We ran r2SCAN+rVV10 on Si(Hf) substitutional point defect at the 180° domain wall with (010) wall plane in FE orthorhombic Pca2_1 Hf0.5Zr0.5O2 (with the tetragonal pattern kept and the polar layers in register, cations ordered in planes that alternate along c, at +1% biaxial strain across the polar axis, charge 0, defect at (0, 0, 0) of the non-polar parent's cell, one defect per 53 Å² of wall) and found that its shortest bond of Si (at its best place at the wall) is 1.67 Å, its Bader charge of Si (at its best place at the wall) is 3.30 e, its shortest bond of Si (in its preferred domain) is 1.67 Å and its Bader charge of Si (in its preferred domain) is 3.30 e.